Within rVV10, AlSnSbTe4 (R3m) is found to have an electronic density of states near the Fermi level (within about 0.2 eV) of 0.097 states/eV per atom.
Within DFT (LDA), V6PtCd (Pm-3) is found to have an electronic density of states near the Fermi level (within about 0.2 eV) of 1.370 states/eV per atom.
In7Pb2 (P-31m) was studied in DFT (r2SCAN) (remark: doubtful), where its electronic density of states near the Fermi level (within about 0.2 eV) equals 0.455 states/eV per atom.
Within HISS, Zr3RuAl3Sn2 (P-62m) is found to have an electronic density of states near the Fermi level (within about 0.2 eV) of 0.386 states/eV per atom.